First-principles data

Q: What does r2SCAN+rVV10 give for SiMe3Cl adsorbed on θ-TaN(0001), with a full layer of NH in the places of the next N (intact molecule, surface coverage 1.12 nm^-2) (remark: an idealized termination)?
A: The shortest nonbonded distance from H of the adsorbed species to Ta of the substrate surface is 3.42 Å and the largest change in Si–Cl bond distance upon adsorption is 0.012 Å.